Relaxed structures from a DFT study of CH2OH adsorbed on Rh(111) precovered with 11.9 F per nm²

They can include metastable forms and reference structures, such as a clean host or a free molecule. Learned potentials proposed many of the starting structures, and made any amorphous part.

A slab (CF12H3ORh64), relaxed in rev-vdW-DF2 with the first 32 atoms held:
81
Lattice="10.7803 0 0 -5.3901 9.336 0 0 0 22.5" pbc="T T F"
Rh 0 1.556 6
Rh 2.695 1.556 6
Rh 5.39 1.556 6
Rh 8.085 1.556 6
Rh -1.347 3.89 6
Rh 1.347 3.89 6
Rh 4.043 3.89 6
Rh 6.738 3.89 6
Rh -2.695 6.224 6
Rh 0 6.224 6
Rh 2.695 6.224 6
Rh 5.39 6.224 6
Rh -4.043 8.558 6
Rh -1.348 8.558 6
Rh 1.348 8.558 6
Rh 4.043 8.558 6
Rh 1.347 0.778 8.2
Rh 4.043 0.778 8.2
Rh 6.738 0.778 8.2
Rh 9.433 0.778 8.2
Rh 0 3.112 8.2
Rh 2.695 3.112 8.2
Rh 5.39 3.112 8.2
Rh 8.085 3.112 8.2
Rh -1.347 5.446 8.2
Rh 1.347 5.446 8.2
Rh 4.043 5.446 8.2
Rh 6.738 5.446 8.2
Rh -2.695 7.78 8.2
Rh 0 7.78 8.2
Rh 2.695 7.78 8.2
Rh 5.39 7.78 8.2
Rh 8.075 0.005 10.329
Rh 10.77 -0.001 10.345
Rh 2.691 0.003 10.402
Rh 1.329 2.316 10.386
Rh 4.032 2.326 10.402
Rh 6.702 2.314 10.378
Rh 9.403 2.324 10.371
Rh -0.018 4.635 10.418
Rh 8.073 4.645 10.42
Rh 2.677 4.662 10.435
Rh 5.385 4.664 10.433
Rh -1.358 6.989 10.383
Rh 1.341 6.977 10.361
Rh 4.035 7.019 10.357
Rh 6.726 7.006 10.415
Rh 0 9.33 10.395
Rh -0.019 1.539 12.483
Rh 8.041 1.538 12.47
Rh 4.044 3.874 12.483
Rh -2.695 6.232 12.529
Rh -0.008 6.236 12.54
Rh 2.64 6.257 12.535
Rh -1.33 8.516 12.54
Rh 1.337 8.532 12.469
Rh 4.044 8.594 12.491
Rh 2.815 1.506 12.552
Rh -1.36 3.92 12.596
Rh 1.314 3.901 12.56
Rh 6.745 3.898 12.552
Rh 5.403 6.232 12.557
Rh -3.994 8.563 12.567
Rh 5.371 1.245 13.296
F 9.856 0.72 14.133
F 2.66 3.102 14.088
F 4.006 5.522 14.074
F 5.689 7.58 14.124
F 2.374 7.771 14.131
F 1.873 0.52 14.181
F 5.34 3.172 14.163
F 0.022 3.619 14.179
F 8.061 3.699 14.164
F 7.181 1.24 14.332
F -2.748 6.287 14.434
F 0.038 6.413 14.537
O -1.26 8.463 14.671
H -0.66 7.604 14.805
C 4.714 0.33 15.034
H 3.956 1.033 15.408
H 5.619 0.213 15.646

A slab (CF12H3ORh64), relaxed in rev-vdW-DF2 with the first 32 atoms held:
81
Lattice="10.7803 0 0 -5.3901 9.336 0 0 0 22.5" pbc="T T F"
Rh 0 1.556 6
Rh 2.695 1.556 6
Rh 5.39 1.556 6
Rh 8.085 1.556 6
Rh -1.347 3.89 6
Rh 1.347 3.89 6
Rh 4.043 3.89 6
Rh 6.738 3.89 6
Rh -2.695 6.224 6
Rh 0 6.224 6
Rh 2.695 6.224 6
Rh 5.39 6.224 6
Rh -4.043 8.558 6
Rh -1.348 8.558 6
Rh 1.348 8.558 6
Rh 4.043 8.558 6
Rh 1.347 0.778 8.2
Rh 4.043 0.778 8.2
Rh 6.738 0.778 8.2
Rh 9.433 0.778 8.2
Rh 0 3.112 8.2
Rh 2.695 3.112 8.2
Rh 5.39 3.112 8.2
Rh 8.085 3.112 8.2
Rh -1.347 5.446 8.2
Rh 1.347 5.446 8.2
Rh 4.043 5.446 8.2
Rh 6.738 5.446 8.2
Rh -2.695 7.78 8.2
Rh 0 7.78 8.2
Rh 2.695 7.78 8.2
Rh 5.39 7.78 8.2
Rh 9.425 2.338 10.336
Rh 2.678 0.001 10.43
Rh 10.741 0.001 10.418
Rh 1.322 2.307 10.369
Rh 4.03 2.292 10.383
Rh 6.748 2.334 10.393
Rh 2.665 4.647 10.369
Rh -0.028 4.662 10.366
Rh 5.382 4.66 10.417
Rh 8.072 4.688 10.365
Rh -1.348 7.009 10.374
Rh 1.333 6.996 10.401
Rh 4.024 6.984 10.392
Rh 6.718 7.034 10.402
Rh 0.028 9.317 10.417
Rh 2.688 9.326 10.378
Rh 8.071 1.549 12.503
Rh 5.435 1.555 12.532
Rh -1.373 3.927 12.504
Rh 1.331 3.899 12.474
Rh 4.034 3.857 12.492
Rh -2.701 6.247 12.519
Rh -0.017 6.18 12.511
Rh 2.668 6.155 12.524
Rh -1.331 8.542 12.533
Rh 3.953 8.534 12.511
Rh 2.759 1.542 12.606
Rh 0 1.6 12.566
Rh 6.729 3.902 12.57
Rh 5.349 6.157 12.571
Rh -4.019 8.579 12.56
Rh 1.267 8.523 12.824
F 5.431 7.718 14.047
F 9.421 1.197 14.108
F 0.512 3.036 14.138
F 8.18 3.571 14.134
F 1.887 0.42 14.204
F 3.224 2.925 14.151
F 5.738 4.928 14.197
F 2.719 8.441 14.257
F 5.68 1.887 14.422
F -0.118 5.757 14.396
F 2.721 5.824 14.407
F -2.667 6.489 14.485
O -1.114 8.4 14.629
H -1.585 7.485 14.78
C 0.26 8.418 14.77
H 5.983 0.058 15.135
H 0.681 7.507 15.204

A slab (CF12H3ORh64), relaxed in rev-vdW-DF2 with the first 32 atoms held:
81
Lattice="10.7803 0 0 -5.3901 9.336 0 0 0 22.5" pbc="T T F"
Rh 0 1.556 6
Rh 2.695 1.556 6
Rh 5.39 1.556 6
Rh 8.085 1.556 6
Rh -1.347 3.89 6
Rh 1.347 3.89 6
Rh 4.043 3.89 6
Rh 6.738 3.89 6
Rh -2.695 6.224 6
Rh 0 6.224 6
Rh 2.695 6.224 6
Rh 5.39 6.224 6
Rh -4.043 8.558 6
Rh -1.348 8.558 6
Rh 1.348 8.558 6
Rh 4.043 8.558 6
Rh 1.347 0.778 8.2
Rh 4.043 0.778 8.2
Rh 6.738 0.778 8.2
Rh 9.433 0.778 8.2
Rh 0 3.112 8.2
Rh 2.695 3.112 8.2
Rh 5.39 3.112 8.2
Rh 8.085 3.112 8.2
Rh -1.347 5.446 8.2
Rh 1.347 5.446 8.2
Rh 4.043 5.446 8.2
Rh 6.738 5.446 8.2
Rh -2.695 7.78 8.2
Rh 0 7.78 8.2
Rh 2.695 7.78 8.2
Rh 5.39 7.78 8.2
Rh 5.376 4.677 10.336
Rh 0.001 0.01 10.404
Rh 2.682 0.006 10.402
Rh 5.378 0.021 10.386
Rh 8.095 0.003 10.358
Rh 1.333 2.328 10.401
Rh 9.423 2.34 10.414
Rh 4.03 2.35 10.39
Rh 6.735 2.354 10.359
Rh -0.006 4.662 10.368
Rh 2.695 4.664 10.387
Rh 8.06 4.659 10.372
Rh -1.364 6.995 10.403
Rh 1.334 7.007 10.428
Rh 4.046 6.998 10.401
Rh 6.723 7.008 10.399
Rh 5.368 1.55 12.493
Rh -0.026 1.571 12.548
Rh 2.69 1.555 12.54
Rh 8.093 1.563 12.525
Rh -1.364 3.871 12.522
Rh 1.34 3.871 12.54
Rh 4.01 3.876 12.521
Rh 6.749 3.873 12.539
Rh -2.697 6.249 12.505
Rh 5.392 6.258 12.533
Rh -1.34 8.561 12.537
Rh 1.36 8.584 12.525
Rh 4.05 8.563 12.531
Rh 0.002 6.231 12.567
Rh 2.657 6.254 12.558
Rh -4.039 8.578 12.558
F 7.053 0.681 14.124
F 5.494 3.01 14.096
F -1.183 5.16 14.136
F 3.965 5.413 14.079
F 6.805 5.578 14.097
F 1.335 6.745 14.178
F 3.923 8.402 14.427
F -1.149 8.466 14.435
F -0.348 1.748 14.453
F 2.912 1.691 14.452
F -4.041 8.492 14.474
F 1.391 3.983 14.551
H 1.329 3.158 15.559
H 1.317 0.822 15.707
C 1.243 1.45 16.604
O 1.261 2.689 16.56
H 1.155 1.003 17.605

A slab (CF12H3ORh64), relaxed in rev-vdW-DF2 with the first 32 atoms held:
81
Lattice="10.7803 0 0 -5.3901 9.336 0 0 0 22.5" pbc="T T F"
Rh 0 1.556 6
Rh 2.695 1.556 6
Rh 5.39 1.556 6
Rh 8.085 1.556 6
Rh -1.347 3.89 6
Rh 1.347 3.89 6
Rh 4.043 3.89 6
Rh 6.738 3.89 6
Rh -2.695 6.224 6
Rh 0 6.224 6
Rh 2.695 6.224 6
Rh 5.39 6.224 6
Rh -4.043 8.558 6
Rh -1.348 8.558 6
Rh 1.348 8.558 6
Rh 4.043 8.558 6
Rh 1.347 0.778 8.2
Rh 4.043 0.778 8.2
Rh 6.738 0.778 8.2
Rh 9.433 0.778 8.2
Rh 0 3.112 8.2
Rh 2.695 3.112 8.2
Rh 5.39 3.112 8.2
Rh 8.085 3.112 8.2
Rh -1.347 5.446 8.2
Rh 1.347 5.446 8.2
Rh 4.043 5.446 8.2
Rh 6.738 5.446 8.2
Rh -2.695 7.78 8.2
Rh 0 7.78 8.2
Rh 2.695 7.78 8.2
Rh 5.39 7.78 8.2
Rh -1.323 2.313 10.38
Rh 1.353 2.305 10.417
Rh 4.024 2.314 10.368
Rh 6.74 2.298 10.401
Rh 5.381 4.631 10.393
Rh 8.077 4.63 10.408
Rh 0.001 4.665 10.422
Rh 2.699 4.651 10.407
Rh -1.372 7 10.363
Rh 1.344 7.018 10.362
Rh 4.036 7.002 10.383
Rh 6.731 6.99 10.371
Rh -5.38 9.317 10.398
Rh -2.683 9.316 10.396
Rh -0.001 9.329 10.363
Rh 2.723 9.331 10.4
Rh 5.402 1.539 12.508
Rh 8.049 1.532 12.519
Rh 6.688 3.942 12.533
Rh -2.731 6.196 12.522
Rh -0.028 6.276 12.512
Rh 2.643 6.259 12.513
Rh -4.021 8.514 12.525
Rh -1.355 8.489 12.55
Rh 1.372 8.587 12.514
Rh 2.69 1.537 12.576
Rh 0.037 1.56 12.566
Rh -1.309 3.932 12.56
Rh 4.03 3.946 12.564
Rh 1.341 4.002 12.588
Rh 5.367 6.238 12.56
Rh 4.064 8.466 12.621
F 8.066 3.151 14.033
F 9.451 0.947 14.059
F 4.13 0.989 14.094
F 1.291 1.708 14.17
F 5.441 3.591 14.182
F 2.779 3.787 14.18
F -0.068 4.1 14.209
F -0.58 7.374 14.173
F -2.792 5.934 14.423
F -3.769 8.543 14.42
F 1.543 9.038 14.387
F 2.248 6.352 14.466
C 5.056 6.567 14.633
O 4.263 7.702 14.715
H 3.304 7.36 14.846
H 4.561 5.666 15.021
H 6.087 6.759 14.951

A slab (CF12H3ORh64), relaxed in rev-vdW-DF2 with the first 32 atoms held:
81
Lattice="10.7803 0 0 -5.3901 9.336 0 0 0 22.5" pbc="T T F"
Rh 0 1.556 6
Rh 2.695 1.556 6
Rh 5.39 1.556 6
Rh 8.085 1.556 6
Rh -1.347 3.89 6
Rh 1.347 3.89 6
Rh 4.043 3.89 6
Rh 6.738 3.89 6
Rh -2.695 6.224 6
Rh 0 6.224 6
Rh 2.695 6.224 6
Rh 5.39 6.224 6
Rh -4.043 8.558 6
Rh -1.348 8.558 6
Rh 1.348 8.558 6
Rh 4.043 8.558 6
Rh 1.347 0.778 8.2
Rh 4.043 0.778 8.2
Rh 6.738 0.778 8.2
Rh 9.433 0.778 8.2
Rh 0 3.112 8.2
Rh 2.695 3.112 8.2
Rh 5.39 3.112 8.2
Rh 8.085 3.112 8.2
Rh -1.347 5.446 8.2
Rh 1.347 5.446 8.2
Rh 4.043 5.446 8.2
Rh 6.738 5.446 8.2
Rh -2.695 7.78 8.2
Rh 0 7.78 8.2
Rh 2.695 7.78 8.2
Rh 5.39 7.78 8.2
Rh 2.697 0 10.416
Rh 5.384 0.013 10.359
Rh 8.086 0.003 10.393
Rh 1.353 2.316 10.38
Rh 4.047 2.332 10.357
Rh 6.725 2.331 10.359
Rh 9.429 2.315 10.376
Rh 0.002 4.669 10.415
Rh 2.715 4.675 10.377
Rh 5.39 4.667 10.413
Rh 8.065 4.674 10.379
Rh -1.363 7.016 10.38
Rh 1.361 7.02 10.377
Rh 4.053 7.009 10.413
Rh 6.724 7.01 10.408
Rh 5.393 9.326 10.411
Rh 8.121 1.546 12.519
Rh -0.003 1.573 12.535
Rh 2.647 1.556 12.54
Rh 5.386 1.558 12.501
Rh -1.318 3.904 12.516
Rh 1.313 3.915 12.515
Rh 4.021 3.937 12.538
Rh 6.764 3.927 12.532
Rh -2.685 6.215 12.534
Rh 0.003 6.194 12.518
Rh 2.681 6.227 12.531
Rh -1.362 8.511 12.543
Rh 1.377 8.537 12.512
Rh 5.386 6.239 12.571
Rh -4.053 8.554 12.553
Rh 4.049 8.556 12.578
F 3.914 0.719 14.078
F 6.84 0.678 14.091
F 2.5 3.245 14.1
F 5.386 3.251 14.08
F 8.274 3.275 14.107
F -0.116 7.503 14.122
F 0.008 1.807 14.432
F -2.587 6.13 14.439
F 2.444 6.111 14.447
F -3.909 8.65 14.444
F 5.386 6.024 14.519
F 3.865 8.846 14.572
H 5.605 7.009 15.791
H 3.416 7.123 15.795
C 4.034 7.931 16.195
O 5.284 7.756 16.388
H 3.587 8.752 16.762
